DFT results

Hf3ZrBi2P2 (space group P3m1)
functional: PET-OMAD-S (machine-learned potential)
volume: 20.9 Å^3/atom

C11b Pd2Hf
functional: DFT (PBEsol)
remark: doubtful: it relaxed to a cell whose proportions differ from the given one's by over 8%
volume: 16.5 Å^3/atom

Os3O6BrCl5 (space group Fmm2)
functional: r²SCAN+D3(BJ)
volume: 19.3 Å^3/atom

Cu2Ag2EuSrGe4 (space group C222)
functional: HSE06 hybrid DFT
volume: 20.1 Å^3/atom